DFT results

| formula | functional | valence offset (film less substrate) [eV] | conduction offset (film less substrate) [eV] |
|---|---|---|---|
| Pnma ScAlO3(100) on a Pm-3m BaSnO3(110) substrate | r2SCAN+rVV10 with HSE06 band edges | 0.28 | 4.23 |
| Pbam PbZrO3(100) on a Pnma LaInO3(001) substrate | r2SCAN+rVV10 with HSE06 band edges | 1.36 | 0.54 |